First-principles data

r2SCAN gives monoclinic BaCaCuS<sub>3</sub> in C2/m an elastic constant C<sub>46</sub> of 2.1 GPa.

r²SCAN+rVV10 predicts that triclinic C<sub>14</sub>H<sub>24</sub>Br<sub>3</sub>CoN<sub>4</sub> in P-1 has an elastic constant C<sub>11</sub> of 33.7 GPa, an elastic constant C<sub>12</sub> of 7.8 GPa, an elastic constant C<sub>13</sub> of 14.2 GPa, an elastic constant C<sub>22</sub> of 34.4 GPa, an elastic constant C<sub>23</sub> of 13.3 GPa and an elastic constant C<sub>33</sub> of 33.6 GPa.

r2SCAN gives orthorhombic DyCr<sub>6</sub>Ge<sub>6</sub> in Amm2 an elastic constant C<sub>44</sub> of 79.8 GPa, an elastic constant C<sub>55</sub> of 85.6 GPa and an elastic constant C<sub>66</sub> of 86.3 GPa.

r²SCAN+rVV10 predicts that monoclinic BiSnSe<sub>3</sub> in P2<sub>1</sub>/m has an elastic constant C<sub>46</sub> of 5.3 GPa.

r2SCAN gives monoclinic Zr<sub>2</sub>Se<sub>2</sub>S in C2/m an elastic constant C<sub>44</sub> of 53.1 GPa, an elastic constant C<sub>55</sub> of 49.5 GPa, an elastic constant C<sub>66</sub> of 52.0 GPa, an elastic constant C<sub>15</sub> of -17.5 GPa, an elastic constant C<sub>25</sub> of 19.6 GPa and an elastic constant C<sub>35</sub> of -8.3 GPa.

r2SCAN gives orthorhombic MgZn<sub>2</sub>O<sub>3</sub> in Immm an elastic constant C<sub>11</sub> of 321 GPa, an elastic constant C<sub>12</sub> of 137 GPa, an elastic constant C<sub>13</sub> of 92.2 GPa, an elastic constant C<sub>22</sub> of 274 GPa, an elastic constant C<sub>23</sub> of 140 GPa and an elastic constant C<sub>33</sub> of 319 GPa.

r²SCAN+rVV10 gives monoclinic Y<sub>4</sub>Sb<sub>2</sub>PS in P2/m an elastic constant C<sub>46</sub> of 18.9 GPa.

r2SCAN gives monoclinic Y<sub>4</sub>Ir<sub>2</sub>In<sub>5</sub> in P2/m an elastic constant C<sub>11</sub> of 127 GPa, an elastic constant C<sub>12</sub> of 47.2 GPa, an elastic constant C<sub>13</sub> of 48.5 GPa, an elastic constant C<sub>22</sub> of 86.2 GPa, an elastic constant C<sub>23</sub> of 60.1 GPa and an elastic constant C<sub>33</sub> of 119 GPa.

r2SCAN gives Ni21Zn2B20 in I4/mmm an elastic constant C<sub>11</sub> of 415 GPa, an elastic constant C<sub>12</sub> of 180 GPa, an elastic constant C<sub>13</sub> of 174 GPa, an elastic constant C<sub>33</sub> of 409 GPa, an elastic constant C<sub>44</sub> of 87.5 GPa and an elastic constant C<sub>66</sub> of 104 GPa.

r²SCAN+U gives monoclinic SrCr(AsO<sub>4</sub>)<sub>2</sub> in C2/m an elastic constant C<sub>44</sub> of 52.6 GPa, an elastic constant C<sub>55</sub> of 48.9 GPa, an elastic constant C<sub>66</sub> of 46.8 GPa, an elastic constant C<sub>15</sub> of -20.2 GPa, an elastic constant C<sub>25</sub> of -18.9 GPa and an elastic constant C<sub>35</sub> of -15.3 GPa.

r²SCAN+rVV10 gives Ba3ScP3 in Pnma an elastic constant C<sub>11</sub> of 55.2 GPa, an elastic constant C<sub>12</sub> of 29.7 GPa, an elastic constant C<sub>13</sub> of 22.9 GPa, an elastic constant C<sub>22</sub> of 76.0 GPa, an elastic constant C<sub>23</sub> of 25.1 GPa and an elastic constant C<sub>33</sub> of 58.3 GPa.

r2SCAN gives LaMgAl in Imma an elastic constant C<sub>11</sub> of 103 GPa, an elastic constant C<sub>12</sub> of 24.4 GPa, an elastic constant C<sub>13</sub> of 29.0 GPa, an elastic constant C<sub>22</sub> of 101 GPa, an elastic constant C<sub>23</sub> of 28.2 GPa and an elastic constant C<sub>33</sub> of 104 GPa.

r2SCAN gives tetragonal Rh<sub>5</sub>Ir<sub>3</sub> in P4/mmm an elastic constant C<sub>11</sub> of 595 GPa, an elastic constant C<sub>12</sub> of 141 GPa, an elastic constant C<sub>13</sub> of 218 GPa, an elastic constant C<sub>33</sub> of 505 GPa, an elastic constant C<sub>44</sub> of 222 GPa and an elastic constant C<sub>66</sub> of 151 GPa.

r²SCAN+rVV10 predicts that monoclinic La<sub>4</sub>GePS<sub>2</sub> in P2/m has an elastic constant C<sub>11</sub> of 125 GPa, an elastic constant C<sub>12</sub> of 40.2 GPa, an elastic constant C<sub>13</sub> of 53.2 GPa, an elastic constant C<sub>22</sub> of 133 GPa, an elastic constant C<sub>23</sub> of 55.7 GPa and an elastic constant C<sub>33</sub> of 117 GPa.

r²SCAN+U predicts that Y2V2O7 in P-1 has an elastic constant C<sub>44</sub> of 41.1 GPa, an elastic constant C<sub>55</sub> of 56.0 GPa, an elastic constant C<sub>66</sub> of 37.6 GPa, an elastic constant C<sub>14</sub> of 1.9 GPa, an elastic constant C<sub>15</sub> of 7.8 GPa and an elastic constant C<sub>16</sub> of -24.2 GPa.

r²SCAN+U predicts that orthorhombic WPO<sub>5</sub> in P2<sub>1</sub>2<sub>1</sub>2<sub>1</sub> has an elastic constant C<sub>44</sub> of 43.0 GPa, an elastic constant C<sub>55</sub> of 55.6 GPa and an elastic constant C<sub>66</sub> of 38.4 GPa.

r2SCAN gives Ca6AuZn5 in Cmmm an elastic constant C<sub>44</sub> of 31.0 GPa, an elastic constant C<sub>55</sub> of 32.1 GPa and an elastic constant C<sub>66</sub> of 16.8 GPa.

r²SCAN+rVV10 gives monoclinic ordered MnTe<sub>1.5</sub>Se<sub>0.5</sub> in Pm an elastic constant C<sub>44</sub> of 28.4 GPa, an elastic constant C<sub>55</sub> of 10.8 GPa, an elastic constant C<sub>66</sub> of 11.3 GPa, an elastic constant C<sub>15</sub> of -0.3 GPa, an elastic constant C<sub>25</sub> of 7.7 GPa and an elastic constant C<sub>35</sub> of -7.0 GPa.

r²SCAN+rVV10 gives Rb2YInI6 in R3 an elastic constant C<sub>11</sub> of 23.8 GPa, an elastic constant C<sub>12</sub> of 14.8 GPa, an elastic constant C<sub>13</sub> of 12.0 GPa, an elastic constant C<sub>33</sub> of 8.3 GPa, an elastic constant C<sub>44</sub> of 3.4 GPa and an elastic constant C<sub>14</sub> of -1.9 GPa.

r2SCAN gives cubic PdCuAuAl in F-43m an elastic constant C<sub>11</sub> of 171 GPa, an elastic constant C<sub>12</sub> of 164 GPa and an elastic constant C<sub>44</sub> of 81.6 GPa.

r2SCAN gives tetragonal CrMn<sub>3</sub> in P4/mmm an elastic constant C<sub>11</sub> of 188 GPa, an elastic constant C<sub>12</sub> of 1.5 GPa, an elastic constant C<sub>13</sub> of 52.9 GPa, an elastic constant C<sub>33</sub> of 151 GPa, an elastic constant C<sub>44</sub> of 84.2 GPa and an elastic constant C<sub>66</sub> of 19.0 GPa.

r²SCAN+U gives NiMnTeO6 in P42nm an elastic constant C<sub>11</sub> of 269 GPa, an elastic constant C<sub>12</sub> of 182 GPa, an elastic constant C<sub>13</sub> of 138 GPa, an elastic constant C<sub>33</sub> of 424 GPa, an elastic constant C<sub>44</sub> of 115 GPa and an elastic constant C<sub>66</sub> of 198 GPa.

r2SCAN predicts that tetragonal BaZnGa<sub>6</sub> in P4/mmm has an elastic constant C<sub>11</sub> of 88.3 GPa, an elastic constant C<sub>12</sub> of 45.1 GPa, an elastic constant C<sub>13</sub> of 32.4 GPa, an elastic constant C<sub>33</sub> of 130 GPa, an elastic constant C<sub>44</sub> of 37.7 GPa and an elastic constant C<sub>66</sub> of 29.0 GPa.

r²SCAN+rVV10 predicts that monoclinic Ba<sub>2</sub>CaLaSe<sub>4</sub> in P2/m has an elastic constant C<sub>46</sub> of 16.0 GPa.

r²SCAN+U predicts that Ni3Fe4(PO4)6 in P-1 has an elastic constant C<sub>24</sub> of 4.8 GPa, an elastic constant C<sub>25</sub> of -4.7 GPa, an elastic constant C<sub>26</sub> of 2.5 GPa, an elastic constant C<sub>34</sub> of -1.2 GPa, an elastic constant C<sub>35</sub> of -6.9 GPa and an elastic constant C<sub>36</sub> of 1.2 GPa.

r2SCAN gives Ni2PtGa in P4/mmm an elastic constant C<sub>11</sub> of 294 GPa, an elastic constant C<sub>12</sub> of 182 GPa, an elastic constant C<sub>13</sub> of 166 GPa, an elastic constant C<sub>33</sub> of 293 GPa, an elastic constant C<sub>44</sub> of 125 GPa and an elastic constant C<sub>66</sub> of 110 GPa.

r²SCAN+rVV10 predicts that In5Ga2Bi4 in P-1 has an elastic constant C<sub>11</sub> of 52.6 GPa, an elastic constant C<sub>12</sub> of 23.3 GPa, an elastic constant C<sub>13</sub> of 33.5 GPa, an elastic constant C<sub>22</sub> of 40.1 GPa, an elastic constant C<sub>23</sub> of 27.1 GPa and an elastic constant C<sub>33</sub> of 68.5 GPa.

r2SCAN gives Zr4Mo3 in P6/mmm an elastic constant C<sub>11</sub> of 227 GPa, an elastic constant C<sub>12</sub> of 155 GPa, an elastic constant C<sub>13</sub> of 94.5 GPa, an elastic constant C<sub>33</sub> of 203 GPa and an elastic constant C<sub>44</sub> of 36.6 GPa.

r2SCAN gives tetragonal LaIrAuGe<sub>2</sub> in P4/nmm an elastic constant C<sub>11</sub> of 197 GPa, an elastic constant C<sub>12</sub> of 75.9 GPa, an elastic constant C<sub>13</sub> of 107 GPa, an elastic constant C<sub>33</sub> of 199 GPa, an elastic constant C<sub>44</sub> of 49.9 GPa and an elastic constant C<sub>66</sub> of 19.3 GPa.

r²SCAN+rVV10 gives monoclinic Ta<sub>3</sub>Te<sub>4</sub>Se<sub>2</sub> in C2/m an elastic constant C<sub>44</sub> of 35.6 GPa, an elastic constant C<sub>55</sub> of 24.6 GPa, an elastic constant C<sub>66</sub> of 28.6 GPa, an elastic constant C<sub>15</sub> of 5.7 GPa, an elastic constant C<sub>25</sub> of 6.1 GPa and an elastic constant C<sub>35</sub> of 29.4 GPa.

r²SCAN+rVV10 predicts that monoclinic YCI in C2/m has an elastic constant C<sub>46</sub> of -0.3 GPa.

r2SCAN predicts that Ag5Ga in C2/m has an elastic constant C<sub>11</sub> of 142 GPa, an elastic constant C<sub>12</sub> of 83.2 GPa, an elastic constant C<sub>13</sub> of 74.2 GPa, an elastic constant C<sub>22</sub> of 143 GPa, an elastic constant C<sub>23</sub> of 73.7 GPa and an elastic constant C<sub>33</sub> of 152 GPa.